| formula | theory | work of adhesion W_adh for rigid separation [J m⁻²] | height of the monolayer above the substrate surface [Å] | WF of the contact [eV] | vacuum-level shift ΔE_vac upon sheet adsorption [eV] |
|---|---|---|---|---|---|
| monolayer PtTe2 on Cu3Au(111) | r²SCAN+rVV10 | 1.14 | 2.53 | 5.00 | -0.440 |
| graphite/monolayer GaSe junction | r²SCAN+rVV10 | 0.280 | 3.48 | 4.32 | 0.224 |